Calculations on a Zn atom occupying a Sn lattice site in rutile SnO2 [P4_2/mnm, #136] (charge +2, spin 2, about C2v symmetry, nucleus: Sn with 6 O at 2.01 to 2.16 Å, 2.16 Å from the atom with the most spin, mean of 2 alike) with DD-PBE0 on HSE06 geometries (remark: a lower, rearranged state exists; the isotropic part lacks core polarization) yield an isotropic component of the tin-119 hyperfine tensor of 37.2 MHz and a ¹¹⁹Sn dipolar hyperfine coupling T (A∥ = a_iso + 2T) of 1.28 MHz.